DFT results

Q: What does r²SCAN give for BaNi5Ga3 (Pmma)?
A: The net spin moment is 0.0 Bohr magnetons per atom.

Q: What does r²SCAN give for Pt4CuAl (C2/m)?
A: The net spin moment is 0.0 Bohr magnetons per atom.

Q: What does r²SCAN give for CsWO3F (P-6)?
A: The net spin moment is 0.0 Bohr magnetons per atom.

Task: estimate the r2SCAN+U result for Ca4Ni3Cr(P2O7)4 (P1) (remark: the magnetic order is undecided).
Answer: net spin moment 0.0 Bohr magnetons per atom

Q: What does r²SCAN give for Hf3SbN3 (C2/m)?
A: The net spin moment is 0.0 Bohr magnetons per atom.

Task: estimate the r²SCAN result for CaTb3Y12N16 (P4/mmm) (remark: 4f moments left out).
Answer: net spin moment 0.0 Bohr magnetons per atom

Task: estimate the r²SCAN result for EuCo5 (Cmcm).
Answer: net spin moment 0.3 Bohr magnetons per atom

Task: estimate the r²SCAN result for Ra2Ba2CuAsS3 (P63/mmc).
Answer: net spin moment 0.0 Bohr magnetons per atom

Task: estimate the r²SCAN result for InCl (Cmcm).
Answer: net spin moment 0.0 Bohr magnetons per atom

Task: estimate the PBEsol result for TiWN3 (Cmcm).
Answer: net spin moment 0.0 Bohr magnetons per atom

Q: What does HSE06 give for SnMo3O8 (P3m1)?
A: The net spin moment is 0.0 Bohr magnetons per atom.

Q: What does r²SCAN give for ZrSF2 (Pmma)?
A: The net spin moment is 0.0 Bohr magnetons per atom.

Task: estimate the r²SCAN result for LiCu2MgAlTe4 (Pnma).
Answer: net spin moment 0.0 Bohr magnetons per atom

Task: estimate the HSE06 result for SrLaCdNbO6 (P21).
Answer: net spin moment 0.0 Bohr magnetons per atom

Task: estimate the B3LYP result for Ca16PdSn15O48 (R3).
Answer: net spin moment 0.0 Bohr magnetons per atom

Q: What does r²SCAN give for ScTiN (C2/m)?
A: The net spin moment is 0.0 Bohr magnetons per atom.

Q: What does r²SCAN give for CaPaF6 (Fm-3m) (remark: the magnetic order is undecided)?
A: The net spin moment is 0.1 Bohr magnetons per atom.

Q: What does r²SCAN give for Co16Al14SiB (Cmmm)?
A: The net spin moment is 0.0 Bohr magnetons per atom.

Q: What does r2SCAN+U give for Cr8O21 (P-1)?
A: The net spin moment is 0.0 Bohr magnetons per atom.

Task: estimate the r2SCAN+U result for La2WMoO6 (P21/c).
Answer: net spin moment 0.0 Bohr magnetons per atom

Task: estimate the r2SCANh result for PbTi8Si15O48 (P1).
Answer: net spin moment 0.0 Bohr magnetons per atom

Q: What does r²SCAN give for Ag2BeSiSe4 (I-4)?
A: The net spin moment is 0.0 Bohr magnetons per atom.

Task: estimate the r2SCAN+U result for MgFeO2 (Amm2).
Answer: net spin moment 0.0 Bohr magnetons per atom

Task: estimate the r²SCAN result for MnFeGe (P-62m).
Answer: net spin moment 1.7 Bohr magnetons per atom